DFT results

Calculations on O4 Pd1 Pr2 (I4/mmm) with CHGNet 0.3.0 (machine-learned potential) yield an elastic constant C44 of 10.06 GPa, a ν_H of 0.406, a longitudinal sound velocity v_l (polycrystalline) of 4.579 km/s, a v_t (polycrystal) of 1.819 km/s and a Θ_D (elastic) of 249.5 K.

With rev-vdW-DF2, we obtain for As2 Ge2 Te5 (P-3m1) an atomic volume of 27.6 Å3/atom.

Calculations on Bi1 Ge1 S7 Sb3 (P3m1) with HSE06@PBE yield a calculated smallest direct gap of 0.768 eV.

Calculations on a 2D form of Mo1 Se1 Te3 V1 with DFT-LDA (remark: doubtful) yield a formation energy per atom of -0.32 eV atom⁻¹.

Calculations on SnCO4 (P21) with RPBE+D3 (remark: doubtful: it includes the strain energy of another functional's geometry) yield a formation energy per atom of -1.12 eV atom⁻¹.

With PET-OMat-S (machine-learned potential), we obtain for Ge2 Mg3 N6 Si1 (P31m) (P31m order with 33% unlike pairs) an atomic volume of 11.9 Å3/atom.

With PET-OMat-S+D3(BJ) (machine-learned potential), we obtain for Al1 As6 Ga4 In1 (R3) an arithmetic mean of the Voigt and Reuss shear moduli of 35.74 GPa, a Young's modulus E in the Hill approximation of 90.36 GPa, an elastic constant C11 of 115.2 GPa, an elastic constant C12 of 45.95 GPa, an elastic constant C13 of 28.98 GPa and an elastic constant C33 of 136.2 GPa.

With PET-OMat-S+D3(BJ) (machine-learned potential), we obtain for CdHgSeTe (Pmm2) a formation energy per atom of -0.27 eV atom⁻¹.